MFM capacitor at V = 0 (film: Pca21 Hf0.5Zr0.5O2 (001), both electrodes: TiN (111) with Ti termination), 8 cation planes thick, ordered alloy, rock-salt TiN strained to fit the film, abrupt single-domain model, polarization counted from cubic fluorite, with Pt in place of the metal of the electrode's first plane at its top interface, polarized away from the top interface
functional: r²SCAN+rVV10
remark: not checked against measurements; the film became distorted at an interface
average out-of-plane polar displacement of cations relative to anions in the bulk: 0.29 Å

reaction Ir(MeCp)(cod)* → Ir(cod)* + (MeCp)* on Ir(100), cod: 1,5-cyclooctadiene
functional: harmonic transition-state theory on r²SCAN+rVV10//rev-vdW-DF2
remark: the same calculation in rev-vdW-DF2 missed its lab check on barriers; the path may rise further; only an estimate, as no saddle converged
log10 k_fwd (s⁻¹) at 200 °C: 11.9
log10 k_fwd (s⁻¹) at 300 °C: 12.0
log10 k_fwd (s⁻¹) at 400 °C: 12.1
log10 of the reverse rate coefficient in s⁻¹ per surface site at 300 °C, for unit coverages of the reacting species: -26.1
log10 γ at 300 °C, γ = reaction probability per gas-surface collision: 0.0